First-principles data

r2SCAN-D4//ωB97X-D3(BJ) gives the encounter complex for gas-phase conversion of AlH2F and BH3 into AlH3 and BH2F by ligand exchange (multiplicity: singlet) (remark: not checked against measurements) a ΔH(298 K) relative to separated reactants of -178.8 kJ mol⁻¹. PW6B95-D3(BJ)//ωB97X-D3(BJ) gives the encounter complex for gas-phase conversion of ScH2Br and SiH4 into ScH3 and SiH3Br by ligand exchange (multiplicity: singlet) (remark: not checked against measurements) a ΔH(298 K) relative to separated reactants of -41.1 kJ mol⁻¹. ωB97M-V//ωB97X-D3(BJ) gives the reactant complex of the gas-phase ligand exchange MoO2I2 + Al(N(CH3)2)3 → MoO2(N(CH3)2)I + Al(N(CH3)2)2I (multiplicity: singlet) (remark: not checked against measurements) a ΔH(298 K) relative to separated reactants of -119.5 kJ mol⁻¹. PBE0-D3(BJ)//ωB97X-D3(BJ) predicts that the reactant complex of the gas-phase protolysis TaH3Cp2 + CH3CH2OH → TaH2(CH3CH2O)Cp2 + H2 (multiplicity: singlet) (remark: not checked against measurements) has a ΔH(298 K) relative to separated reactants of -27.6 kJ mol⁻¹. r2SCAN-D4//ωB97X-D3(BJ) gives the pre-reaction complex of the gas-phase protolysis Ru(OH)2Cl2 + H2O → Ru(OH)3Cl + HCl (multiplicity: singlet) (remark: not checked against measurements) a ΔH(298 K) relative to separated reactants of -95.0 kJ mol⁻¹. PW6B95-D3(BJ)//ωB97X-D3(BJ) predicts that the reactant complex of the gas-phase abstraction Ru(cymene)(tmm) + CH3 → Ru(cyclo[C(CH(CH3)2)CHCHC(CH2)CHCH])(tmm) + CH4 (doublet; cymene: p-cymene, tmm: trimethylenemethane) (remark: not checked against measurements) has a ΔH(298 K) relative to separated reactants of -5.6 kJ mol⁻¹. PW6B95-D3(BJ)//ωB97X-D3(BJ) gives an intermediate of the gas-phase reaction Ru(C2H5)Cp(CO)2 + Si(OH)3(Si(OH)3) → Ru(Si(OH)3)(C2H5)(CO)2 + Si(OH)3(cyclo[CHCHCHCHCH]) (singlet, whose only reacting bonds are the old Ru-C and the new Ru-Si; second reactant: a molecular model of an oxygen vacancy, which is an Si-Si bond; surface modeled: silica) (remark: not checked against measurements) a ΔH(298 K) relative to separated reactants of 108.2 kJ mol⁻¹. ωB97M-V//ωB97X-D3(BJ) predicts that the pre-reaction complex of the gas-phase protolysis Hf(CH3O)3(OH) + H2O → Hf(CH3O)2(OH)2 + CH3OH (multiplicity: singlet) (remark: not checked against measurements) has a ΔH(298 K) relative to separated reactants of -50.1 kJ mol⁻¹.